First-principles data

1. Al4SrBaO8 [Imm2]: r2SCAN meta-GGA density of states effective mass for electrons 0.43 m_e, conduction-band effective DOS at 300 K 7e+18 per cm³, energy separation to the next conduction band 1.86 eV, hole effective mass 5.7 m_e, mh* (DOS) 11 m_e, valence-band effective DOS at 300 K 8.6e+20 per cm³
2. ZnCu2SiTe2Se2 [Fmm2]: r2SCAN meta-GGA density of states effective mass for electrons 0.25 m_e, conduction-band effective DOS at 300 K 3.2e+18 per cm³, energy separation to the next conduction band 1.51 eV, hole effective mass 0.41 m_e, mh* (DOS) 0.86 m_e, valence-band effective DOS at 300 K 2e+19 per cm³
3. C18H18N2O8 [P-1]: r2SCAN+rVV10 density of states effective mass for electrons 2.9 m_e, conduction-band effective DOS at 300 K 1.2e+20 per cm³, energy separation to the next conduction band 1.36 eV, mh* (DOS) 16 m_e, valence-band effective DOS at 300 K 1.6e+21 per cm³, energy separation between the two highest valence bands 0.29 eV
4. YTlTe2 [R-3m]: r2SCAN+rVV10 density of states effective mass for electrons 3.0 m_e, conduction-band effective DOS at 300 K 1.3e+20 per cm³, energy separation to the next conduction band 0.51 eV, hole effective mass 0.22 m_e, mh* (DOS) 0.22 m_e, valence-band effective DOS at 300 K 2.6e+18 per cm³
5. MgKRbH4 [Cmcm]: r2SCAN meta-GGA density of states effective mass for electrons 0.98 m_e, conduction-band effective DOS at 300 K 2.4e+19 per cm³, energy separation to the next conduction band 0.00 eV, hole effective mass 1.9 m_e, mh* (DOS) 6.4 m_e, valence-band effective DOS at 300 K 4.1e+20 per cm³
6. BiMgBaH [P3m1]: r2SCAN+rVV10 density of states effective mass for electrons 0.34 m_e, conduction-band effective DOS at 300 K 5e+18 per cm³, energy separation to the next conduction band 1.45 eV, hole effective mass 0.71 m_e, mh* (DOS) 0.81 m_e, valence-band effective DOS at 300 K 1.8e+19 per cm³
7. CsNa(ClO4)2 [R-3m]: r2SCAN meta-GGA density of states effective mass for electrons 0.59 m_e, conduction-band effective DOS at 300 K 1.1e+19 per cm³, energy separation to the next conduction band 0.94 eV, hole effective mass 12 m_e, mh* (DOS) 19 m_e, valence-band effective DOS at 300 K 2e+21 per cm³
8. GaNaCs2Cl6 [P-3m1]: r2SCAN+rVV10 density of states effective mass for electrons 0.84 m_e, conduction-band effective DOS at 300 K 1.9e+19 per cm³, energy separation to the next conduction band 2.82 eV, hole effective mass 3.1 m_e, mh* (DOS) 3.0 m_e, valence-band effective DOS at 300 K 1.3e+20 per cm³
9. UKRbF6 [P-31c]: r2SCAN+U density of states effective mass for electrons 28 m_e, conduction-band effective DOS at 300 K 3.7e+21 per cm³, energy of the next same-spin conduction band above the lowest conduction band 0.00 eV, ΔE from CBM to opposite-spin CBM 0.63 eV, mh* (DOS) 31 m_e, valence-band effective DOS at 300 K 4.3e+21 per cm³
10. AcTlS2 [R-3m]: r2SCAN+rVV10 density of states effective mass for electrons 3.6 m_e, conduction-band effective DOS at 300 K 1.7e+20 per cm³, energy separation to the next conduction band 0.28 eV, hole effective mass 0.44 m_e, mh* (DOS) 0.44 m_e, valence-band effective DOS at 300 K 7.2e+18 per cm³
11. Rb5H4Cl [Immm]: r2SCAN+rVV10 density of states effective mass for electrons 1.1 m_e, conduction-band effective DOS at 300 K 2.9e+19 per cm³, energy separation to the next conduction band 0.09 eV, hole effective mass 1.9 m_e, mh* (DOS) 3.3 m_e, valence-band effective DOS at 300 K 1.5e+20 per cm³
12. VZnCsCl6 [C2]: r2SCAN+U+rVV10 density of states effective mass for electrons 10 m_e, conduction-band effective DOS at 300 K 8.4e+20 per cm³, energy of the next same-spin conduction band above the lowest conduction band 1.19 eV, hole effective mass 21 m_e, mh* (DOS) 11 m_e, valence-band effective DOS at 300 K 9.5e+20 per cm³
13. Bi4SiSe7 [P-3m1]: r2SCAN+rVV10 density of states effective mass for electrons 0.26 m_e, conduction-band effective DOS at 300 K 3.3e+18 per cm³, energy separation to the next conduction band 0.13 eV, hole effective mass 1.0 m_e, mh* (DOS) 3.1 m_e, valence-band effective DOS at 300 K 1.4e+20 per cm³
14. C18H16BrFO2 [P1]: r2SCAN+rVV10 density of states effective mass for electrons 6.0 m_e, conduction-band effective DOS at 300 K 3.7e+20 per cm³, energy separation to the next conduction band 0.01 eV, hole effective mass 18 m_e, mh* (DOS) 11 m_e, valence-band effective DOS at 300 K 9.2e+20 per cm³
15. C14H11BrN2O4 [P-1]: r2SCAN+rVV10 density of states effective mass for electrons 7.1 m_e, conduction-band effective DOS at 300 K 4.8e+20 per cm³, energy separation to the next conduction band 0.08 eV, hole effective mass 7.6 m_e, mh* (DOS) 8.2 m_e, valence-band effective DOS at 300 K 5.9e+20 per cm³
16. Pr4Si2O7Se3 [I41/amd]: r2SCAN meta-GGA density of states effective mass for electrons 3.8 m_e, conduction-band effective DOS at 300 K 1.9e+20 per cm³, energy separation to the next conduction band 0.00 eV, hole effective mass 1.2 m_e, mh* (DOS) 1.1 m_e, valence-band effective DOS at 300 K 2.8e+19 per cm³
17. InBiCa2O6 [R-3]: r2SCAN meta-GGA density of states effective mass for electrons 0.46 m_e, conduction-band effective DOS at 300 K 7.9e+18 per cm³, energy separation to the next conduction band 4.48 eV, hole effective mass 2.6 m_e, mh* (DOS) 10 m_e, valence-band effective DOS at 300 K 8e+20 per cm³
18. KNaThCl6 [P-31c]: r2SCAN+rVV10 density of states effective mass for electrons 38 m_e, conduction-band effective DOS at 300 K 5.9e+21 per cm³, energy separation to the next conduction band 0.00 eV, hole effective mass 16 m_e, mh* (DOS) 23 m_e, valence-band effective DOS at 300 K 2.8e+21 per cm³
19. Pd2PaLiAs2 [P-3m1]: r2SCAN meta-GGA density of states effective mass for electrons 4.2 m_e, conduction-band effective DOS at 300 K 2.1e+20 per cm³, energy separation to the next conduction band 0.16 eV, hole effective mass 1.6 m_e, mh* (DOS) 3.7 m_e, valence-band effective DOS at 300 K 1.8e+20 per cm³
20. SnZrO4 [I41/a]: r2SCAN meta-GGA density of states effective mass for electrons 0.52 m_e, conduction-band effective DOS at 300 K 9.3e+18 per cm³, energy separation to the next conduction band 1.07 eV, hole effective mass 3.2 m_e, mh* (DOS) 6.0 m_e, valence-band effective DOS at 300 K 3.7e+20 per cm³
21. Ag2Y3KSe6 [C2/m]: r2SCAN+rVV10 density of states effective mass for electrons 0.85 m_e, conduction-band effective DOS at 300 K 2e+19 per cm³, energy separation to the next conduction band 0.23 eV, hole effective mass 0.47 m_e, mh* (DOS) 0.66 m_e, valence-band effective DOS at 300 K 1.4e+19 per cm³
22. SrLi2AsH [Cmcm]: r2SCAN meta-GGA density of states effective mass for electrons 1.4 m_e, conduction-band effective DOS at 300 K 4.1e+19 per cm³, energy separation to the next conduction band 0.69 eV, hole effective mass 0.54 m_e, mh* (DOS) 1.1 m_e, valence-band effective DOS at 300 K 3e+19 per cm³
23. In3Ga5O12 [Ia-3d]: r2SCAN meta-GGA density of states effective mass for electrons 0.22 m_e, conduction-band effective DOS at 300 K 2.7e+18 per cm³, energy separation to the next conduction band 2.51 eV, hole effective mass 8.0 m_e, mh* (DOS) 23 m_e, valence-band effective DOS at 300 K 2.8e+21 per cm³
24. RhKGeO4 [Imma]: r2SCAN meta-GGA density of states effective mass for electrons 3.3 m_e, conduction-band effective DOS at 300 K 1.5e+20 per cm³, energy separation to the next conduction band 0.46 eV, hole effective mass 4.9 m_e, mh* (DOS) 19 m_e, valence-band effective DOS at 300 K 2e+21 per cm³